Simulation summary

Sc solute occupying a host-atom site in the Σ5 (210)/[001] symmetric tilt GB of fcc Cu, uniaxial tensile strain along the GB normal at 0 K with fixed transverse dimensions, one scandium atom per 0.14 nm² of GB, bicrystal of 30 sites, 3.6 Å wide at its narrowest, 12 Å between GBs | r2SCAN meta-GGA (remark: not checked against measurements; a rearranged structure's, as it gave way in part first, so it may depend much on the loading steps; usually a few % past an instability) | peak normal stress σ_max in an ab initio tensile test 13.0 GPa
BP (space group F-43m, No. 216), tensile loading in the [111] direction, uniaxial stress state | DFT (PBEsol) (remark: the same calculation in r2SCAN missed its lab check) | ideal tensile strength (first maximum of the true stress) 37.9 GPa
ZrO2 (space group P42/nmc, No. 137), tetragonal polymorph, stretched along [100] under uniaxial stress | DFT (PBEsol) (remark: the same calculation in r2SCAN missed its lab check; the functionals may not fail in the same way; in r2SCAN an instability sets in before the peak) | ideal tensile strength (first maximum of the true stress) 27.2 GPa
Ru (space group Fm-3m, No. 225), tensile loading in the [110] direction, uniaxial stress state | r2SCAN meta-GGA (remark: this method missed its lab check; in r2SCAN an instability sets in before the peak) | ideal tensile strength (first maximum of the true stress) 39.9 GPa | σ_ideal/E 0.078
TaC (space group Fm-3m, No. 225), tensile loading in the [111] direction, uniaxial stress state | r2SCAN meta-GGA (remark: this method missed its lab check; in r2SCAN an instability sets in before the peak) | ideal tensile strength (first maximum of the true stress) 89.1 GPa | σ_ideal/E 0.184
CdSe (space group P63mc), wurtzite structure, in tension along [0001], other stresses relaxed | r2SCAN meta-GGA (remark: this method missed its lab check) | ideal tensile strength (first maximum of the true stress) 8.61 GPa | σ_ideal/E 0.148
NbN (space group Fm-3m, No. 225), tensile loading in the [221] direction, uniaxial stress state | r2SCAN meta-GGA (remark: this method missed its lab check; in r2SCAN the structure is unstable, or nearly so, even before it's strained; the functionals may not fail in the same way; earlier instabilities weren't tested) | ideal tensile strength (first maximum of the true stress) 13.6 GPa | σ_ideal/E 0.068
NbAl3 (space group I4/mmm, No. 139), D022 structure, uniaxial tension along [001] at a constant hydrostatic pressure of 4 GPa, all other stress components relaxed, stress and strain measured from the hydrostatic state | DFT (PBEsol) (remark: not checked against measurements; in r2SCAN an instability sets in before the peak) | ideal tensile strength (first maximum of the true stress) 35.9 GPa | ε_eng at peak tensile stress 27.5 %
ZnS (space group P63mc), wurtzite structure, in tension along [10-10], other stresses relaxed | HSE06 on r2SCAN geometries (remark: the same calculation in r2SCAN missed its lab check) | ideal tensile strength estimated at the r2SCAN peak strain 11.4 GPa
W (space group Pm-3n), A15 structure, in tension along [111], other stresses relaxed | DFT (PBEsol) (remark: the same calculation in r2SCAN missed its lab check; the structure may change to another form before the highest stress; the functionals may not fail in the same way) | ideal tensile strength (first maximum of the true stress) 31.3 GPa
TiAl3 (space group I4/mmm, No. 139), D022 structure, [110] tensile loading, all other stress components relaxed to zero | r2SCAN meta-GGA (remark: this method missed its lab check; run without spin, though a magnetic state lies lower at the highest stress) | ideal tensile strength (first maximum of the true stress) 21.1 GPa | σ_ideal/E 0.075
KTaO3 (space group Pm-3m), cubic perovskite structure, in tension along [110], other stresses relaxed | r2SCAN meta-GGA (remark: this method missed its lab check; run without spin, though a magnetic state lies lower at the highest stress; in r2SCAN an instability sets in before the peak) | ideal tensile strength (first maximum of the true stress) 62.5 GPa | σ_ideal/E 0.205
InP (space group F-43m, No. 216), periodically ordered alloy containing 1 Sn_In per 8 In lattice sites, In7SnP8 (F-43m), uncharged cell, stretched in the [111] direction with all other strains free to relax | DFT (PBEsol) (remark: not checked against measurements; earlier instabilities weren't tested) | ideal tensile strength (first maximum of the true stress) 11.4 GPa | ε_eng at peak tensile stress 18.4 % | ideal tensile strength change (σ_alloy − σ_host)/σ_host -9.0 %